Simulation summary

| Crystal | Space group | Functional | Result |
|---|---|---|---|
| hexagonal Pt9Ag3B5 | P-62m | DFT (r2SCAN) | 400–700 nm absorption cross section per volume of a sphere in water in the small-particle limit 16 μm²/μm³; 700–1350 nm absorption cross section per volume of a sphere in water in the small-particle limit 4.5 μm²/μm³ |
| Ca3OTe2 | C2/c | r2SCAN+rVV10 | electron density-of-states effective mass 1.2 m0; NC (300 K) 3.3e+19 cm^-3; spacing of the two lowest CBs 0.06 eV; effective mass of holes 1.2 m0; density of states effective mass of holes 2.6 m0; effective DOS Nv (T = 300 K) 1e+20 cm^-3 |
| tetragonal C16H6O10Ti2 | I4122 | r2SCAN+rVV10 | electron density-of-states effective mass 11 m0; NC (300 K) 8.8e+20 cm^-3; spacing of the two lowest CBs 0.00 eV; density of states effective mass of holes 18 m0; effective DOS Nv (T = 300 K) 1.9e+21 cm^-3; splitting of the top two valence bands 0.00 eV |
| trigonal Cs3KTl2H6 | P-3m1 | r2SCAN+rVV10 shifted to the HSE06 gap | ordinary refractive index at 589 nm 2.27; c-axis refractive index at 589 nm 2.22 |
| Sc4CuGa3 | Pmm2 | DFT (r2SCAN) | ρλ along the worst axis 38.1 ×10⁻¹⁶ Ω m²; spin polarisation of the current 8 % |
| orthorhombic La2PtCuSn4 | Amm2 | DFT (r2SCAN) | electronic DOS at the Fermi energy 0.30 per eV per atom |
| trigonal RbKPuCl6 | P-31c | r2SCAN+rVV10 | mh (∥ ab) 19 m0; hole effective mass along the c axis 8.6 m0 |
| tetragonal PF5 (phosphorus pentafluoride) | I4/m | r2SCAN+rVV10 | n(P 3p) per atom summed over filled states 0.9; occupied P 3p band center relative to the valence band maximum -6.06 eV; n(F 2p) per atom summed over filled states 5.5; occupied F 2p band center relative to the valence band maximum -2.67 eV |